Simulation summary

compound, symmetry, system, theory, result
zinc blende AsGa, -, Be–Cu complex (Be(Ga)–Cu(Ga)), r2SCAN, "lowest energy found relative to the nearest pair (charge -3, 5.67 Å apart) -0.18 eV"
wurtzite GaN, P63mc, C–Cd complex (C(Ga)–Cd(Ga)), r2SCAN, "lowest energy found relative to the nearest pair (charge 0, 4.5 Å apart) 0.72 eV"
monoclinic O2Zr, -, Hf–vacancy complex (Hf(Zr)–V(O)), r2SCAN, "lowest energy found relative to the nearest pair (charge +2, 3.61 Å apart) 0.05 eV; lowest energy found relative to the nearest pair (charge +2, 3.75 Å apart) 0.01 eV; lowest energy found relative to the nearest pair (charge +2, 3.96 Å apart) 0.02 eV; lowest energy found relative to the nearest pair (charge +2, 4.31 Å apart) 0.01 eV; lowest energy found relative to the nearest pair (charge +2, 4.57 Å apart) 0.01 eV; lowest energy found relative to the nearest pair (charge +2, 4.81 Å apart) 0.02 eV"
β-N4Si3, P63/m, Hf–P complex (Hf(Si)–P(Si)), r2SCAN, "lowest energy found relative to the nearest pair (charge +1, 3.89 Å apart) 0.39 eV"